Computed values

Boltzmann equation in r2SCAN run on Cu₂ZnGeTe₃S (space group Cm) finished: wave-like tunneling fraction of the lattice thermal conductivity at 300 K calculated with r2SCAN = 1.05 %, mode-averaged phonon linewidth normalized by frequency at 300 K with the r2SCAN meta-GGA = 1.5 %
Boltzmann equation in r2SCAN run on SrB2O4 (space group Pbcn) finished: wave-like tunneling fraction of the lattice thermal conductivity at 300 K calculated with r2SCAN = 6.91 %, highest-to-lowest directional ratio of lattice thermal conductivity κl at 300 K obtained by solving the BTE with r2SCAN force constants = 4.20, lattice thermal conductivity along the least conductive direction at 300 K (BTE, r2SCAN) = 2.19 W/m·K, mode-averaged phonon linewidth normalized by frequency at 300 K with the r2SCAN meta-GGA = 4.2 %, direction-averaged lattice contribution to the thermal conductivity at 300 K from Boltzmann transport theory at the r2SCAN level = 4.55 W/m·K
Boltzmann equation in r2SCAN run on Zn₂Ge₂As₃P (space group C2) finished: wave-like tunneling fraction of the lattice thermal conductivity at 300 K calculated with r2SCAN = 0.47 %, highest-to-lowest directional ratio of lattice thermal conductivity κl at 300 K obtained by solving the BTE with r2SCAN force constants = 1.07, lattice thermal conductivity along the least conductive direction at 300 K (BTE, r2SCAN) = 18.47 W/m·K, mode-averaged phonon linewidth normalized by frequency at 300 K with the r2SCAN meta-GGA = 0.8 %, direction-averaged lattice contribution to the thermal conductivity at 300 K from Boltzmann transport theory at the r2SCAN level = 19.16 W/m·K
Boltzmann equation in r2SCAN run on Mg₂Sn₂As₃P (space group C2) finished: wave-like tunneling fraction of the lattice thermal conductivity at 300 K calculated with r2SCAN = 0.48 %, highest-to-lowest directional ratio of lattice thermal conductivity κl at 300 K obtained by solving the BTE with r2SCAN force constants = 1.19, lattice thermal conductivity along the least conductive direction at 300 K (BTE, r2SCAN) = 11.93 W/m·K, mode-averaged phonon linewidth normalized by frequency at 300 K with the r2SCAN meta-GGA = 0.8 %, direction-averaged lattice contribution to the thermal conductivity at 300 K from Boltzmann transport theory at the r2SCAN level = 12.78 W/m·K
Boltzmann equation in r2SCAN run on Sr2SnO4 (space group Imma) finished: wave-like tunneling fraction of the lattice thermal conductivity at 300 K calculated with r2SCAN = 9.26 %, highest-to-lowest directional ratio of lattice thermal conductivity κl at 300 K obtained by solving the BTE with r2SCAN force constants = 1.26, lattice thermal conductivity along the least conductive direction at 300 K (BTE, r2SCAN) = 4.46 W/m·K, mode-averaged phonon linewidth normalized by frequency at 300 K with the r2SCAN meta-GGA = 2.3 %, direction-averaged lattice contribution to the thermal conductivity at 300 K from Boltzmann transport theory at the r2SCAN level = 4.90 W/m·K
Boltzmann equation in r2SCAN run on CaNb₂O₄ (space group Pbcm) finished: wave-like tunneling fraction of the lattice thermal conductivity at 300 K calculated with r2SCAN = 1.34 %, highest-to-lowest directional ratio of lattice thermal conductivity κl at 300 K obtained by solving the BTE with r2SCAN force constants = 3.01, lattice thermal conductivity along the least conductive direction at 300 K (BTE, r2SCAN) = 11.44 W/m·K, mode-averaged phonon linewidth normalized by frequency at 300 K with the r2SCAN meta-GGA = 0.6 %, direction-averaged lattice contribution to the thermal conductivity at 300 K from Boltzmann transport theory at the r2SCAN level = 25.95 W/m·K
Boltzmann equation in r2SCAN run on Cu₂Ga₂SeS₃ (space group C2) finished: wave-like tunneling fraction of the lattice thermal conductivity at 300 K calculated with r2SCAN = 1.37 %, highest-to-lowest directional ratio of lattice thermal conductivity κl at 300 K obtained by solving the BTE with r2SCAN force constants = 1.15, lattice thermal conductivity along the least conductive direction at 300 K (BTE, r2SCAN) = 8.55 W/m·K, mode-averaged phonon linewidth normalized by frequency at 300 K with the r2SCAN meta-GGA = 2.5 %, direction-averaged lattice contribution to the thermal conductivity at 300 K from Boltzmann transport theory at the r2SCAN level = 9.21 W/m·K
Boltzmann equation in r2SCAN run on CuHg2InSe4 (space group Cm) finished: wave-like tunneling fraction of the lattice thermal conductivity at 300 K calculated with r2SCAN = 13.76 %, mode-averaged phonon linewidth normalized by frequency at 300 K with the r2SCAN meta-GGA = 6.3 %
Boltzmann equation in r2SCAN run on KLiS (space group P6₃/mmc) finished: wave-like tunneling fraction of the lattice thermal conductivity at 300 K calculated with r2SCAN = 2.39 %, highest-to-lowest directional ratio of lattice thermal conductivity κl at 300 K obtained by solving the BTE with r2SCAN force constants = 1.60, lattice thermal conductivity along the least conductive direction at 300 K (BTE, r2SCAN) = 2.75 W/m·K, mode-averaged phonon linewidth normalized by frequency at 300 K with the r2SCAN meta-GGA = 1.9 %, direction-averaged lattice contribution to the thermal conductivity at 300 K from Boltzmann transport theory at the r2SCAN level = 3.86 W/m·K
Boltzmann equation in r2SCAN run on rutile-type ZnF₂ finished: wave-like tunneling fraction of the lattice thermal conductivity at 300 K calculated with r2SCAN = 4.96 %, highest-to-lowest directional ratio of lattice thermal conductivity κl at 300 K obtained by solving the BTE with r2SCAN force constants = 1.32, lattice thermal conductivity along the least conductive direction at 300 K (BTE, r2SCAN) = 6.97 W/m·K, mode-averaged phonon linewidth normalized by frequency at 300 K with the r2SCAN meta-GGA = 3.2 %, direction-averaged lattice contribution to the thermal conductivity at 300 K from Boltzmann transport theory at the r2SCAN level = 7.73 W/m·K
Boltzmann equation in r2SCAN run on orthorhombic MgSiN₂ (space group Pna2₁) finished: wave-like tunneling fraction of the lattice thermal conductivity at 300 K calculated with r2SCAN = 0.53 %, highest-to-lowest directional ratio of lattice thermal conductivity κl at 300 K obtained by solving the BTE with r2SCAN force constants = 1.13, lattice thermal conductivity along the least conductive direction at 300 K (BTE, r2SCAN) = 53.65 W/m·K, mode-averaged phonon linewidth normalized by frequency at 300 K with the r2SCAN meta-GGA = 0.4 %, direction-averaged lattice contribution to the thermal conductivity at 300 K from Boltzmann transport theory at the r2SCAN level = 58.30 W/m·K [experiment: thermal conductivity = 21.9 W/(m K) (ceramic)]
Boltzmann equation in r2SCAN run on ZrVO4 (space group P2/c) finished: wave-like tunneling fraction of the lattice thermal conductivity at 300 K calculated with r2SCAN = 5.76 %, mode-averaged phonon linewidth normalized by frequency at 300 K with the r2SCAN meta-GGA = 1.8 %
Boltzmann equation in r2SCAN run on CuCdAlTe₃ (space group Cm) finished: wave-like tunneling fraction of the lattice thermal conductivity at 300 K calculated with r2SCAN = 0.98 %, highest-to-lowest directional ratio of lattice thermal conductivity κl at 300 K obtained by solving the BTE with r2SCAN force constants = 1.28, lattice thermal conductivity along the least conductive direction at 300 K (BTE, r2SCAN) = 4.89 W/m·K, mode-averaged phonon linewidth normalized by frequency at 300 K with the r2SCAN meta-GGA = 1.5 %, direction-averaged lattice contribution to the thermal conductivity at 300 K from Boltzmann transport theory at the r2SCAN level = 5.42 W/m·K